First-principles data

Task: estimate the DFT-r2SCAN result for an O atom (bonded to 1 In and 3 Ga; 2.93 Å from the defect) at interstitial H (charge -1; as H on metal; nearest metals Ga at 1.5 Å, Zn at 2.5 Å, In at 2.6 Å, Zn at 2.9 Å and In at 3.3 Å) in amorphous InGaZnO4 (cooled at 270 K/ps) (remark: such values missed their lab check; a learned potential made the glass; usually not the lowest form at this charge).
Answer: C_Q (e²qQ/h) of ¹⁷O 2.23 MHz and quadrupole asymmetry parameter η 0.25